[RPBE//rev-vdW-DF2] reaction Mo((CH3)3CN)2(N(CH3)2)2* → Mo(CH3C(CH2)(CH3)N)((CH3)3CN)(N(CH3)2)2* + H* on Mo(110): forward barrier Ea,fwd, referenced to the adsorbed reactant = 0.95 eV, TS energy vs. gas-phase reactant = 0.51 eV
[r2SCAN+rVV10//rev-vdW-DF2] reaction Ru(C6H6)(chd)* → Ru(cyclo[CCHCHCHCHCH])(chd)* + H* on Ru(0001) precovered with 1.3 C6H6 per nm², 1.59 nm² cell, chd: 1,3-cyclohexadiene (remark: the same calculation in rev-vdW-DF2 missed its lab check on clean surfaces' barriers; the barrier may be too high, as the path starts above the reactants' lowest state): forward barrier Ea,fwd, referenced to the adsorbed reactant = 0.66 eV, Ea of the reverse step, with the products adsorbed apart as the reference = 3.25 eV
[RPBE//rev-vdW-DF2] *CH₃CH(CH₂)NC(CH₂)N → *CH₃C(CH₂)NC(CH₂)N + *H on the Ni/Si-terminated NiSi(111) facet (remark: a much lower path may exist): forward barrier Ea,fwd, referenced to the adsorbed reactant = 1.21 eV
[rev-vdW-DF2] splitting of chemisorbed or physisorbed Al(C₂H₅)Cl into AlCl* + C₂H₅* on aluminum-terminated θ-CuAl₂(001) (remark: this method missed its lab check): forward barrier Ea,fwd, referenced to the adsorbed reactant = 0.57 eV
[optB88-vdW//rev-vdW-DF2] reaction CO* → C* + O* on Rh(111) precovered with 4.0 CHC per nm², lateral cell area: 1.01 nm² (remark: the same calculation in rev-vdW-DF2 missed its lab check on clean surfaces' barriers; the surface itself rearranges; the barrier may be too high, as the path starts above the reactants' lowest state; the layer rearranges into a higher form than its reference, and a lower one may exist): forward barrier Ea,fwd, referenced to the adsorbed reactant = 3.58 eV
[rev-vdW-DF2] reaction AlH(dmap)* → Al(dmap)* + H* on Al/Ni-terminated NiAl(110), dmap: 1-dimethylamino-2-propoxide (remark: this method missed its lab check): forward barrier Ea,fwd, referenced to the adsorbed reactant = 0.20 eV
[RPBE//rev-vdW-DF2] loss of one O atom from adsorbed WO₂I to the W(110) surface, leaving WOI* and O* (remark: the saddle has no imaginary mode on a rigid slab): forward barrier Ea,fwd, referenced to the adsorbed reactant = 0.44 eV
[r2SCAN+rVV10//rev-vdW-DF2] *CH₃N(CH₃)CH₂CHN(CH₂)CH₃ → *CH₃N(CH₃)CH₂CHN(CH₂)CH₂ + *H on NiSi₂(111) (Si-terminated) (remark: the same calculation in rev-vdW-DF2 missed its lab check; the barrier may be too low, as DFT didn't follow the whole path): forward barrier Ea,fwd, referenced to the adsorbed reactant = 0.79 eV
[RPBE//rev-vdW-DF2] dissociation of H from adsorbed BH₂OC(CF₃)(CHC(CF₃)(O)), leaving BHOC(CF₃)(CHC(CF₃)(O))* with H* also adsorbed, at Ir(211) (remark: a bond is so stretched that an adsorbate may be little more than its pieces; the barrier may be far too high, as the path may not begin at the reactant's lowest pose): forward barrier Ea,fwd, referenced to the adsorbed reactant = 1.00 eV
[RPBE//rev-vdW-DF2] Ta(CH₃O)₅* → Ta(CH₃O)₄* + CH₃O* on Al-terminated Al₃Ta(110) with 17.2 preadsorbed Al atoms/nm², lateral cell area: 1.86 nm² (remark: the barrier may be too high, as the path starts above the reactants' lowest state): forward barrier Ea,fwd, referenced to the adsorbed reactant = 1.13 eV, TS energy vs. gas-phase reactant = 0.99 eV
[r2SCAN+rVV10//rev-vdW-DF2] *CH₃NH → *CH₂NH + *H on the Al/Sc-terminated Al₃Sc(111) facet (remark: the same calculation in rev-vdW-DF2 missed its lab check): forward barrier Ea,fwd, referenced to the adsorbed reactant = 1.00 eV
[RPBE//rev-vdW-DF2] loss of one Cl atom from adsorbed SiCl₄ to the surface, forming SiCl₃* and Cl*, on Si-terminated TiSi₂ (C54) (111) (remark: the reactant is unbound in this method, so this means little): forward barrier Ea,fwd, referenced to the adsorbed reactant = 0.91 eV
[optB88-vdW//rev-vdW-DF2] dissociation of SiH₂F* into SiHF* and H* on Si-terminated hexagonal MoSi₂(101̄1) (remark: the same calculation in rev-vdW-DF2 missed its lab check; the surface itself rearranges; a pose with a barely broken bond is lower): forward barrier Ea,fwd, referenced to the adsorbed reactant = 0.09 eV
[optB88-vdW//rev-vdW-DF2] the reaction TiNI2* → TiI2* + N* on N/Ti-terminated TiN(100) (remark: the same calculation in rev-vdW-DF2 missed its lab check; a much lower path may exist): forward barrier Ea,fwd, referenced to the adsorbed reactant = 3.54 eV
[RPBE//rev-vdW-DF2] dissociation of adsorbed Ni(CH₂CHCH) into Ni* and CH₂CHCH* on Ni(111): forward barrier Ea,fwd, referenced to the adsorbed reactant = 0.30 eV
[optB88-vdW//rev-vdW-DF2] *CHCHCHC → *CCHCHC + *H on the Al/Ir-terminated IrAl(110) facet (remark: the same calculation in rev-vdW-DF2 missed its lab check): forward barrier Ea,fwd, referenced to the adsorbed reactant = 0.46 eV
[rev-vdW-DF2] *CH₃CH → *CH₃C + *H on the Al/Co-terminated CoAl(110) facet (remark: this method missed its lab check): forward barrier Ea,fwd, referenced to the adsorbed reactant = 0.00 eV